DFT results

We ran HSEsol on orthorhombic Y2NiZnSi2 [Pmm2, no. 25] (at 10 GPa) and found that its volume per atom is 16.6 Å^3/atom.